Simulation summary

rev-vdW-DF2 predicts that Al(C2H5)Cp adsorbed on Al-terminated Al3Ta(110) has a shortest Al–Ta bond length between adsorbate and surface of 2.69 Å, a minimum Al(ads)-Al(surf) bond distance of 2.71 Å, a shortest C–Al bond length between adsorbate and surface of 2.53 Å, a maximum Al-C bond length within the adsorbate of 2.53 Å and a length of the longest C-C bond within the adsorbed species of 1.54 Å.